First-principles data

[DFT (r2SCAN)] Ba3Mo2O9 [R-3c], neutral O vacancy, site 18e at 0.85 0 0.25, O-rich: formation energy before geometry optimization = 4.84 eV, net moment change = 0.0 μB
[hybrid DFT (HSE06)] (010) Cs₂Al₂As₂O₇ surface [Imm2], terminated by half a layer of Cs₂O, with AlO beneath, from the bulk band edges: valence band maximum below the vacuum level = 5.39 eV
[r²SCAN+rVV10 with HSE06 band edges] Sn(IO₃)₄ [P1̄], Al dopant on a Sn site: no-phonon line energy for electron trapping by the defect in charge state 0 = 3.36 eV, reorganisation energy λ for electron capture by a centre of charge 0 = 1.27 eV, mean phonon energy Eph for capture of an electron by the 0 charge state = 51 meV, lower-bound Huang-Rhys factor for capture of an electron by the defect with charge 0 = 25.0, classical barrier for nonradiative electron capture in the 0 charge state = 0.87 eV, vertical emission energy for radiative electron capture by the 0 state = 2.09 eV
[hybrid DFT (HSE06)] B₂CS [I4̄2d], Al dopant on a C site: (2+/+) charge transition level above the VBM = 0.08 eV, (2+/+) charge transition level below the CBM = 2.14 eV, (+/0) charge transition level above the VBM = 0.66 eV, (+/0) charge transition level below the CBM = 1.56 eV, (0/-) charge transition level above the VBM = 1.28 eV, (0/-) charge transition level below the CBM = 0.94 eV
[r²SCAN+rVV10 with HSE06 band edges] PNF₂ [Cmc2₁] (remark: only lower bounds): p-type Fermi-level pinning energy relative to the valence band maximum = 0.97 eV, EC − EF at the n-type dopability limit = 1.94 eV
[r²SCAN+U] laihunite (Fe₃Si₂O₈), (101) slab, O-terminated, with O and SiO₂ beneath: calculated surface band gap = 1.36 eV
[DFT (r2SCAN)] (211) LuCu₂O₄ surface [I4₁/a], O-terminated, with Cu beneath, from the bulk band edges: valence band maximum below the vacuum level = 5.60 eV
[r²SCAN+rVV10] Tl₂(SeO₃)₃ [P2₁/c]: energy above hull (E_hull) = 0.0 meV atom⁻¹, E_coh = 3.60 eV/atom, density = 6.17 g/cm³, ΔHf (incl. SOC) = -0.839 eV/atom
[hybrid DFT (HSE06)] zincblende Si₀.₅Ge₀.₅, pair made of a C dopant on a Si site and a vacancy on the Si sublattice, chemically ordered alloy (remark: C_Si–v_Si(0) can rearrange into a lower defect; C_Si–v_Si can rearrange into a lower defect): (+/0) charge transition level above the VBM = 0.08 eV, (+/0) charge transition level below the CBM = 1.01 eV, (0/-) charge transition level above the VBM = 0.47 eV, (0/-) charge transition level below the CBM = 0.62 eV
[DFT (r2SCAN)] (112̄0) YNi₂Al₃ surface [P6/mmm], Y₃Ni₂Al-terminated, with 2 Al beneath and, on the other side, terminated by 2 Al, with Al beneath: γ_avg = 1.77 J/m2, isotropic part of the mean tensile surface stress = 1.2 N/m
[DFT (r2SCAN)] Cu₂Au₆Al [Fmmm], neutral vacancy on the Al sublattice, μ_Al at the Al-rich limit: formation energy before geometry optimization = 1.50 eV, net moment change = 0.0 μB
[r²SCAN with HSE06 band edges] anatase TiO₂ [I4₁/amd], interstitial P atom, under the most favorable growth conditions for the defect (remark: further charges may be stable): formation energy with the Fermi level at midgap = -5.62 eV
[DFT (r2SCAN)] V₂B₃ [Cmcm], Cu in dilute solid solution (remark: it replaces V): solution energy referenced to the solute chemical potential at saturation = 1.53 eV, ΔV = 0.2 Å³ per solute atom
[DFT (r2SCAN)] SrHfPt [P4/nmm], (102) surface, ending in Hf over Pt: Δz of surface Hf (positive away from the slab center) = -0.10 Å
[r²SCAN with HSE06 band edges] ZrSi2O6 [C2/c], interstitial Zr: photoluminescence linewidth at 300 K for recombination of a valence-band hole with the defect in charge state +2 = 0.66 eV
[DFT (r2SCAN)] (0001) MnCo₃Al₂ surface [P3̄m1], Co-terminated, with Al, Co and Al beneath: work function Φ = 4.34 eV
[DFT (r2SCAN)] (V₀.₂₅Sb₀.₇₅)₂O₅ [C2/c], statistically disordered mixed crystal: enthalpy of formation = -1.67 eV/atom
[r²SCAN+rVV10 with HSE06 band edges] W3Te2Se4 [P-6m2], Nb on W's site, site 2h at 1/3 2/3 0.33: (0/-) charge transition level above the VBM = 0.08 eV, (0/-) charge transition level below the CBM = 1.01 eV
[DFT (r2SCAN)] (110) Ga₂Ge₂O₇ surface [C2/m], terminated by 2 O, with Ga beneath, from the bulk band edges: valence band maximum below the vacuum level = 8.63 eV
[DFT (r2SCAN)] Zr₂.₅La₂.₅Si₄ [P4₁2₁2], statistically disordered mixed crystal: enthalpy of formation = -0.68 eV/atom
[r²SCAN+rVV10] CaLaAgTe₃ [P2₁/m], small hole polaron (remark: no self-trapped carrier was found): stabilisation energy of the self-trapped state = 0.00 eV
[r²SCAN+rVV10] (011) OsBr₄ surface [Pbca], terminated by Br (out of OsBr₃), with Br (out of OsBr₃), OsBr₂ (out of OsBr₃), Br, OsBr₂ (out of OsBr₃) and Br beneath: Δz of surface Br (positive away from the slab center) = 0.03 Å
[DFT (r2SCAN)] (101) SrMgPt surface [Pnma], SrPt-terminated, with Sr beneath: E_surf = 0.69 J/m2
[DFT (r2SCAN)] (101) SrRuIrAs₂ surface [I4̄m2], As-terminated, with Ru beneath: work function Φ = 4.33 eV